| Crystal | Space group | Functional | Remark | Result |
|---|---|---|---|---|
| Zn4Mn3Fe4O16 | Cm | r²SCAN+U | - | D_calc 5.23 g/cm³; signed distance to the hull of all other phases (positive above) 46 meV atom⁻¹ |
| Mg11GaSe8S4(01-1) surface | P1 | DFT-r2SCAN | may be polar | γ_surf 0.66 J/m2 |